Computed values

According to ωB97X-D3(BJ), the product complex in the Zr(SiCl3)F3 + HF silylation channel of the gas-phase ZrF4 + SiHCl3 reaction (singlet) has a S_rel (298 K, 1 bar, separated reactants as zero) of -139.0 J/(mol K) and a Σq_Hirshfeld (atoms of reactant 1) of -0.06 e.

According to ωB97X-D3(BJ), the reactant complex of the gas-phase protolysis Hf(NH2)2I2 + NH3 → Hf(NH2)3I + HI (singlet) has a S_rel (298 K, 1 bar, separated reactants as zero) of -148.3 J/(mol K) and a Σq_Hirshfeld (atoms of reactant 1) of -0.23 e.

At the ωB97X-D3(BJ) level, an intermediate of the gas-phase process WF6 + Si(NH2)(OSiH3)3 → W(NH2)F5 + SiF(OSiH3)3 (singlet, with both the old and the new bonds; second reactant: a molecular model of an amino group on oxide; surface modeled: silicon oxynitride) shows a S_rel (298 K, 1 bar, separated reactants as zero) of -209.0 J/(mol K) and a Σq_Hirshfeld (atoms of reactant 1) of -0.01 e.

At the ωB97X-D3(BJ) level, an intermediate complex in the gas-phase oxidative addition reaction of RhCl(PF3) with GeH4 yielding RhH(GeH3)Cl(PF3) (triplet, with both the old and the new bonds) shows a S_rel (298 K, 1 bar, separated reactants as zero) of -133.9 J/(mol K), a length of the additional Rh-H bond between the two reactants of 1.93 Å, a Rh–H Mayer BO (additional inter-reactant bond) of 0.29, a Σq_Hirshfeld (atoms of reactant 1) of -0.16 e and a total spin population on the atoms of the first reactant of 1.77.

According to ωB97X-D3(BJ), the reactant complex of the gas-phase insertion InF3 + SiF2 → In(SiF3)F2 (singlet) has a S_rel (298 K, 1 bar, separated reactants as zero) of -158.4 J/(mol K), a length of the additional In-F bond between the two reactants of 2.11 Å, an In–F Mayer BO (additional inter-reactant bond) of 0.37 and a Σq_Hirshfeld (atoms of reactant 1) of 0.08 e.

According to ωB97X-D3(BJ), the reactant complex of the gas-phase ligand exchange AlH(CH3CH(CH3)O)(CH3) + AlH3 → AlH2(CH3CH(CH3)O) + AlH2(CH3) (singlet) has a S_rel (298 K, 1 bar, separated reactants as zero) of -160.7 J/(mol K), an Al-Al bond length for the extra bond linking the two reactants of 2.68 Å, a MBO of the additional inter-reactant Al–Al bond of 0.20, a length of the additional O-Al bond between the two reactants of 1.84 Å, an O–Al Mayer BO (additional inter-reactant bond) of 0.65 and a Σq_Hirshfeld (atoms of reactant 1) of 0.06 e.

At the ωB97X-D3(BJ) level, the product complex of the gas-phase ligand exchange Ru(acac)2(CO)2 + SiH(CH3)3 → RuH(acac)(CO)2 + Si(CH3)3(OC(CH3)(CHC(CH3)(O))) (singlet; acac: acetylacetonate) shows a S_rel (298 K, 1 bar, separated reactants as zero) of -176.7 J/(mol K) and a Σq_Hirshfeld (atoms of reactant 1) of -0.09 e.

At the ωB97X-D3(BJ) level, the reactant complex of the gas-phase protolysis Pt(CH3O)(CH3)(CO)2 + CH3OH → Pt(CH3O)2(CO)2 + CH4 (singlet) shows a S_rel (298 K, 1 bar, separated reactants as zero) of -144.3 J/(mol K) and a Σq_Hirshfeld (atoms of reactant 1) of 0.10 e.

According to ωB97X-D3(BJ), an intermediate in the gas-phase ligand-exchange reaction IrCl(CO)3 + AlI3 → IrI(CO)3 + AlClI2 (singlet, with both the old and the new bonds, off the path) has a S_rel (298 K, 1 bar, separated reactants as zero) of -179.5 J/(mol K) and a Σq_Hirshfeld (atoms of reactant 1) of 0.18 e.

According to ωB97X-D3(BJ), the reactant complex of the gas-phase protolysis GaF3 + (CH3)3CNH2 → Ga((CH3)3CNH)F2 + HF (singlet) has a S_rel (298 K, 1 bar, separated reactants as zero) of -157.6 J/(mol K) and a Σq_Hirshfeld (atoms of reactant 1) of -0.39 e.

At the ωB97X-D3(BJ) level, the reactant complex of the gas-phase ligand exchange In(CH3)3 + Si(CH3)3(N(CH3)2) → In(N(CH3)2)(CH3)2 + Si(CH3)4 (singlet) shows a S_rel (298 K, 1 bar, separated reactants as zero) of -209.1 J/(mol K) and a Σq_Hirshfeld (atoms of reactant 1) of -0.25 e.

At the ωB97X-D3(BJ) level, the reactant complex of the gas-phase oxidative addition Ru(CH2CHCH2)2 + HCl → RuH(CH2CHCH2)2Cl (singlet) shows a S_rel (298 K, 1 bar, separated reactants as zero) of -132.6 J/(mol K) and a Σq_Hirshfeld (atoms of reactant 1) of -0.17 e.

According to ωB97X-D3(BJ), the pre-reactive complex in the gas-phase insertion reaction of NbCl5 with SiHCl to give Nb(SiHCl2)Cl4 (singlet) has a S_rel (298 K, 1 bar, separated reactants as zero) of -161.6 J/(mol K), a length of the additional Nb-H bond between the two reactants of 1.88 Å, a Nb–H Mayer BO (additional inter-reactant bond) of 0.50 and a Σq_Hirshfeld (atoms of reactant 1) of 0.06 e.

According to ωB97X-D3(BJ), the product complex of the gas-phase silylation Co(Me-amd)2 + Si2H6 → Co(Me-amd)(SiH3) + SiH3N(C(CH3)(NCH3))(CH3) (quartet; Me-amd: N,N'-dimethylacetamidinate) has a S_rel (298 K, 1 bar, separated reactants as zero) of -167.6 J/(mol K), a Σq_Hirshfeld (atoms of reactant 1) of 0.15 e and a total spin population on the atoms of the first reactant of 2.87.

According to ωB97X-D3(BJ), the reactant complex of the gas-phase protolysis Sc(MeCp)3 + CH3OH → Sc(CH3O)(MeCp)2 + MeCpH (singlet; MeCpH: 1-methylcyclopentadiene) has a S_rel (298 K, 1 bar, separated reactants as zero) of -168.8 J/(mol K) and a Σq_Hirshfeld (atoms of reactant 1) of -0.13 e.

At the ωB97X-D3(BJ) level, the pre-reactive complex for the protonolysis reaction RuOF4 + CH3OH → RuO(CH3O)F3 + HF in the gas phase (singlet) shows a S_rel (298 K, 1 bar, separated reactants as zero) of -145.5 J/(mol K) and a Σq_Hirshfeld (atoms of reactant 1) of -0.15 e.

At the ωB97X-D3(BJ) (ωB97X-V for some structures) level, the post-reaction complex of the ligand exchange WH(O)Cl3 + AlH3 → WH2(O)Cl2 + AlH2Cl in the gas phase (singlet) shows a S_rel (298 K, 1 bar, separated reactants as zero) of -154.6 J/(mol K).

According to ωB97X-D3(BJ), the reactant complex of the gas-phase oxidative addition Rh(C2H4)(acac) + HBr → RhH(C2H4)(acac)Br (singlet; acac: acetylacetonate) has a S_rel (298 K, 1 bar, separated reactants as zero) of -142.1 J/(mol K) and a Σq_Hirshfeld (atoms of reactant 1) of -0.19 e.

According to ωB97X-D3(BJ), the reactant complex of the gas-phase reaction Ti(N(CH3)2)4 + SiH3NHSiH3 → Ti(N(SiH3)2)(N(CH3)2)3 + HN(CH3)2 (singlet; second reactant: a molecular model of an imide bridge; surface modeled: silicon nitride) has a S_rel (298 K, 1 bar, separated reactants as zero) of -162.5 J/(mol K) and a Σq_Hirshfeld (atoms of reactant 1) of 0.09 e.

At the ωB97X-D3(BJ) level, the reactant complex of the gas-phase ligand exchange Co(tmeda)Cl2 + Al(CH3)3 → Co(tmeda)(CH3)Cl + Al(CH3)2Cl (quartet; tmeda: tetramethylethylenediamine) shows a S_rel (298 K, 1 bar, separated reactants as zero) of -179.7 J/(mol K), a Σq_Hirshfeld (atoms of reactant 1) of 0.33 e and a total spin population on the atoms of the first reactant of 2.98.

According to ωB97X-D3(BJ), the pre-reactive complex for the protonolysis reaction RhCl3 + CH3SH → Rh(CH3S)Cl2 + HCl in the gas phase (singlet) (remark: a ground state's spin is unsure) has a S_rel (298 K, 1 bar, separated reactants as zero) of -166.0 J/(mol K).

At the ωB97X-D3(BJ) level, the product complex of the gas-phase ligand exchange GaH(CH3)2 + AlH3 → GaH2(CH3) + AlH2(CH3) (singlet) shows a S_rel (298 K, 1 bar, separated reactants as zero) of -150.6 J/(mol K), a length of the additional Ga-Al bond between the two reactants of 2.58 Å, a Ga–Al Mayer BO (additional inter-reactant bond) of 0.35, a length of the additional Ga-H bond between the two reactants of 1.75 Å, a Ga–H Mayer BO (additional inter-reactant bond) of 0.46 and a Σq_Hirshfeld (atoms of reactant 1) of -0.05 e.

At the ωB97X-D3(BJ) level, the reactant complex of the gas-phase protolysis Al(CH3CH(CH3)O)(CH3)2 + CH3C(O)OH → Al(CH3C(O)O)(CH3)2 + CH3CH(CH3)OH (singlet) shows a S_rel (298 K, 1 bar, separated reactants as zero) of -175.0 J/(mol K) and a Σq_Hirshfeld (atoms of reactant 1) of -0.24 e.

At the ωB97X-D3(BJ) level, the product complex of the gas-phase reaction MoOCl4 + Si(OH)3(Si(OH)3) → MoO(Si(OH)3)Cl3 + SiCl(OH)3 (singlet; second reactant: a molecular model of an oxygen vacancy, which is an Si-Si bond; surface modeled: silica) shows a S_rel (298 K, 1 bar, separated reactants as zero) of -190.3 J/(mol K), a length of the additional Mo-O bond between the two reactants of 2.40 Å, a Mo–O Mayer BO (additional inter-reactant bond) of 0.22, a length of the additional Cl-Si bond between the two reactants of 2.65 Å, a Cl–Si Mayer BO (additional inter-reactant bond) of 0.24 and a Σq_Hirshfeld (atoms of reactant 1) of -0.21 e.